DFT results

Q: What does r²SCAN+U give for NiTi₃V₂(PO₄)₆ (R3) (absolute temperature 300 K)?
A: The phonon frequency at 50% of cumulative κ_lat (grain size 100 nm) is 76 cm^-1 and the phonon frequency at 90% of cumulative κ_lat (grain size 100 nm) is 190 cm^-1.

Task: estimate the r²SCAN+U result for MoSiP3O11 (R-3c) (at 300 K).
Answer: phonon frequency at 50% of cumulative κ_lat (grain size 100 nm) 57 cm^-1 and phonon frequency at 90% of cumulative κ_lat (grain size 100 nm) 195 cm^-1

Q: What does r2SCAN give for In₂IrO₆ (Pnnm) (absolute temperature 300 K)?
A: The phonon frequency at 50% of cumulative κ_lat (grain size 100 nm) is 65 cm^-1 and the phonon frequency at 90% of cumulative κ_lat (grain size 100 nm) is 170 cm^-1.

Q: What does r2SCAN give for La₃CuSiS₇ (P6₃) (absolute temperature 600 K)?
A: The phonon frequency at 50% of cumulative κ_lat (grain size 100 nm) is 44 cm^-1 and the phonon frequency at 90% of cumulative κ_lat (grain size 100 nm) is 114 cm^-1.

Q: What does r2SCAN give for Pr₂SiO₄Te (Pbcm) (absolute temperature 600 K)?
A: The phonon frequency at 50% of cumulative κ_lat (grain size 100 nm) is 64 cm^-1 and the phonon frequency at 90% of cumulative κ_lat (grain size 100 nm) is 276 cm^-1.

Q: What does r2SCAN give for Lu₂O₂(O₂) (C2/m) (absolute temperature 600 K)?
A: The phonon frequency at 50% of cumulative κ_lat (grain size 100 nm) is 92 cm^-1 and the phonon frequency at 90% of cumulative κ_lat (grain size 100 nm) is 183 cm^-1.

Q: What does r2SCAN give for InRuO₄ (P2/c) (absolute temperature 600 K)?
A: The phonon frequency at 50% of cumulative κ_lat (grain size 100 nm) is 91 cm^-1 and the phonon frequency at 90% of cumulative κ_lat (grain size 100 nm) is 262 cm^-1.

Task: estimate the r2SCAN result for Nd₃CuGeS₇ (P6₃) (absolute temperature 300 K).
Answer: phonon frequency at 50% of cumulative κ_lat (grain size 100 nm) 45 cm^-1 and phonon frequency at 90% of cumulative κ_lat (grain size 100 nm) 103 cm^-1

Q: What does r2SCAN give for HgCr2S4 (Fd-3m) (at 300 K)?
A: The phonon frequency at 50% of cumulative κ_lat (grain size 100 nm) is 140 cm^-1 and the phonon frequency at 90% of cumulative κ_lat (grain size 100 nm) is 215 cm^-1.

Task: estimate the r²SCAN+rVV10 result for YH₂Br (P3̄m1) (absolute temperature 600 K).
Answer: phonon frequency at 50% of cumulative κ_lat (grain size 100 nm) 85 cm^-1 and phonon frequency at 90% of cumulative κ_lat (grain size 100 nm) 201 cm^-1

Q: What does r²SCAN+U give for CuCoGaO4 (Imma) (at 600 K)?
A: The phonon frequency at 50% of cumulative κ_lat (grain size 100 nm) is 95 cm^-1 and the phonon frequency at 90% of cumulative κ_lat (grain size 100 nm) is 244 cm^-1.

Task: estimate the r²SCAN+rVV10 result for RbSn₄S₈ (C2/m) (absolute temperature 600 K).
Answer: phonon frequency at 50% of cumulative κ_lat (grain size 100 nm) 60 cm^-1 and phonon frequency at 90% of cumulative κ_lat (grain size 100 nm) 148 cm^-1

Task: estimate the r²SCAN+U result for ZnMnTi(PO₄)₃ (Cc) (absolute temperature 300 K).
Answer: phonon frequency at 50% of cumulative κ_lat (grain size 100 nm) 123 cm^-1 and phonon frequency at 90% of cumulative κ_lat (grain size 100 nm) 435 cm^-1

Q: What does r2SCAN give for SrLa2O4 (Fd-3m) (at 600 K)?
A: The phonon frequency at 50% of cumulative κ_lat (grain size 100 nm) is 56 cm^-1 and the phonon frequency at 90% of cumulative κ_lat (grain size 100 nm) is 134 cm^-1.

Q: What does r²SCAN+U give for ZnNiPtO₄ (Imma) (absolute temperature 300 K)?
A: The phonon frequency at 50% of cumulative κ_lat (grain size 100 nm) is 89 cm^-1 and the phonon frequency at 90% of cumulative κ_lat (grain size 100 nm) is 213 cm^-1.

Q: What does r²SCAN+U give for TiVO₃ (R3c) (absolute temperature 300 K)?
A: The phonon frequency at 50% of cumulative κ_lat (grain size 100 nm) is 136 cm^-1 and the phonon frequency at 90% of cumulative κ_lat (grain size 100 nm) is 265 cm^-1.